Calculated properties

| Compound | Case | Theory | Remark | H-Ge distance at the transition state (a bond that the reaction forms) [Å] | C-H distance at the transition state (a bond that the reaction breaks) [Å] | Lower bound on the transition state's imaginary frequency [cm-1] |
|---|---|---|---|---|---|---|
| otherwise clean Si0.5Ge0.5(001)-2×1, strained to the lattice of Si (−2.0%) | reaction CH2* → CH* + H* (decomposition of an adsorbed fragment; the group's H moves to a surface Ge atom that is bonded to its site) bridging neighbouring atoms of two dimers in one row (Si and Si), 2.36 nm² cell | r2SCAN+rVV10 | one random arrangement of the alloy; other bonds change too | 1.71 | 1.68 | 1185 |